formula & space group & case & theory & remark & result \\
\hline
LaYAl2O6 & R32 & -2% biaxial strain in the (10-10) plane & MACE-MPA-0 (machine-learned potential) & - & volume 10.5 Å³/atom \\
TaSiC$_{2}$ & #186 & - & PBE & - & DOS near E$_{F}$ (about ±0.2 eV) 0.343 states/eV per atom \\
Cu2AlGaO4 & Imm2 & - & LDA & - & effective mass of electrons 0.56 m0 \\
GeSe & - & sheet & HSE06@PBE & - & computed minimum direct band gap 1.248 eV \\
MgCl2 & - & sheet & WC & - & heat of formation -1.95 eV/atom \\
Bi$_{3}$SbSe$_{6}$ & - & atomically thin sheet, +2% in-plane uniaxial strain perpendicular to the shortest lattice vector, other dimensions fixed & PBEsol & - & strain energy E$_{s}$ 2.277 meV/atom; σ$_{2D}$ (uniaxial, tensile positive) 1.289 N/m \\
In$_{3}$GaAs$_{2}$Bi$_{2}$ & #160 & - & PET-OMAD-S (machine-learned potential) & - & lowest zone-center optical phonon frequency (negative if imaginary) 22.50 cm⁻¹ \\
BaSrTi$_{2}$O$_{6}$ & #6 & - & PBE+U & doubtful & reciprocal of the direction-averaged inverse hole effective mass 1.482 m0 \\
Ti$_{4}$GeSi$_{7}$ & #5 & - & PBEsol & - & unit-cell parameter a 4.789 angstrom; cell parameter along the b axis 8.227 angstrom; cell parameter along the c axis 8.535 angstrom; volumetric mass density 4.550 g cm⁻³; mean NN distance 2.525 angstrom; conventional unit-cell parameter β 90.01 deg \\
BiSbTe3 & Cc & - & PBE & - & heat of formation -0.07 eV/atom \\
Al$_{2}$AsSb & #115 & - & PBEsol & doubtful & static dielectric constant ε$_{0}$ 13.0 \\
MgHg2Se3 & Immm & - & PET-OMAD-S (machine-learned potential) & - & volume 22.1 Å³/atom \\